[LAK on r²SCAN geometries] amorphous In2O3, O atom (bonded to 4 In; 3.36 Å from the defect) at an O vacancy (charge +2; the missing O was bonded to 3 In; nearest metals In at 2.5 Å, In at 2.9 Å, In at 3.2 Å, In at 3.6 Å and In at 3.8 Å) (remark: such values missed their lab check; a learned potential made the glass; includes a lasting rearrangement of the glass): quadrupole coupling C_Q of ¹⁷O = -2.43 MHz